We ran revPBE on IrWO5 (space group Pm) and found that its magnetic moment is 0.00 μB per atom.